Calculations on ScPtZn₂ (Pmmn) with r2SCAN meta-GGA yield an interband ε2 (3 eV) of 13 and an interband ε2 (5 eV) of 9.3. With r2SCAN meta-GGA, we obtain for Ba₂Pd₆BSb (R3̄m) an interband ε2 (3 eV) of 7.9 and an interband ε2 (5 eV) of 5.4. With r2SCAN meta-GGA, we obtain for YSe₂ (P4/nmm) an interband ε2 (0.5 eV) of 2.0, an interband ε2 (0.75 eV) of 0.66, an interband ε2 (1 eV) of 0.43, an interband ε2 (1.25 eV) of 0.59, an interband ε2 (1.5 eV) of 0.80 and an interband ε2 (2 eV) of 1.5. Calculations on SrCaZn₂Bi₄ (I4mm) with r2SCAN+rVV10 yield an interband ε2 (3 eV) of 22 and an interband ε2 (5 eV) of 8.2. Calculations on Sc2ZrCu3Al3 (Amm2) with r2SCAN meta-GGA yield an interband ε2 (3 eV) of 11 and an interband ε2 (5 eV) of 12. With r2SCAN meta-GGA, we obtain for Pt₃Au₂Ga₈ (Cmmm) an interband ε2 (3 eV) of 14 and an interband ε2 (5 eV) of 5.9. Calculations on Rh2AgB (P-3m1) with r2SCAN meta-GGA yield an interband ε2 (0.5 eV) of 51, an interband ε2 (0.75 eV) of 34, an interband ε2 (1 eV) of 25, an interband ε2 (1.25 eV) of 20, an interband ε2 (1.5 eV) of 17 and an interband ε2 (2 eV) of 12. With r2SCAN meta-GGA, we obtain for Ti₆Sn₂P (P6̄2m) an interband ε2 (0.5 eV) of 59, an interband ε2 (0.75 eV) of 48, an interband ε2 (1 eV) of 38, an interband ε2 (1.25 eV) of 37, an interband ε2 (1.5 eV) of 30 and an interband ε2 (2 eV) of 14.